Computed values

compound  space group  system  functional  remark  result
Tl3PO4  P63  As substituting for P, 1 in 4  PBEsol  -  substitution energy 3.84 eV
Ga2Al2PSbAs2  Pm  -  HSE06  -  volume 23.7 Å³/atom
TaNb7N5  Amm2  -  PBEsol  -  density of states within about 0.4 eV of the Fermi level 0.523 states/eV per atom
Cs2MgBr3Cl  Immm  -  HSE06  -  volume 35.9 Å³/atom
Zr6GeSb2  P31m  neutral Sb vacancy, 27-atom cell  vdW-DF-C09  -  density of states within about 0.4 eV of the Fermi level 0.694 states/eV per atom
Ba4AsSe2Cl  P2/m  Si substituting for As, 1 in 4  r2SCAN+D3(BJ)  -  net spin moment of the cell 1 μB; largest spin moment on one atom 0.546 μB
Ti3MoWRh  I4/mmm  -  SG4  -  density of states within about 0.4 eV of the Fermi level 0.979 states/eV per atom; energy of mixing from Ti3Mo2Rh and Ti3W2Rh in the P4/mmm structure 2.660 meV/atom
Ru4Ni  Immm  -  r2SCAN  -  volume 13.0 Å³/atom
TeI4  P-1  Se substituting for Te, 1 in 6  HSE06+D3(BJ)  doubtful: it includes the strain energy of another functional's geometry  substitution energy 0.98 eV
AgCu4AuSn2  Amm2  Zn substituting for Ag, 1 in 4  r2SCAN  -  lattice constant a 4.379 Å; lattice constant b 5.913 Å; lattice constant c 9.671 Å; mean distance from the doped site to its 12 nearest neighbours 2.779 Å; change in volume per atom -0.396 %
Ba3Al2Ge2  Immm  (100) face, 4.3 Å thick film  r2SCAN  -  surface energy 0.67 J/m2
MnAl  Pm-3m  Ni substituting for Al, 1 in 16  PBEsol+DMFT  -  largest lasting moment of a d shell in the paramagnet 2.133 μB; largest instantaneous moment of a d shell 2.685 μB